First-principles data

compound & functional & shortest distance to an Ag atom at the most stable adsorption site [Å] & adatom height at the lowest-energy site, relative to the outermost atom of the clean surface [Å] & Bader partial charge at the energetically preferred site [e] & magnitude of the Hirshfeld atomic spin population N↑ − N↓ of the adatom at the minimum-energy site [Bohr magnetons] \\
\hline
Ni monomer on Ag(100) & r2SCAN+rVV10 & 2.53 & 1.40 & 0.11 & 1.02 \\